Formula; Theory; Remark; Energy of B in the substitutional position above its ground-state configuration there [eV]; ΔE(B_i) relative to the most stable B state there [eV]
grain-boundary diffusion of B along the (11-22)[1-100] symmetric tilt boundary of hcp Ru; PBEsol; the same calculation in r2SCAN missed its lab check; 1.98; 0.00
grain boundary diffusion of B along the Σ5 (310)[001] symmetric tilt grain boundary in fcc Cu; RPBE; the same calculation in r2SCAN missed its lab check; 0.79; 0.00